Computed values

PBEsol gives CoInSi (space group P2_1/m, monoclinic) an average In-site bond length (10 nearest neighbors) of 2.862 Å.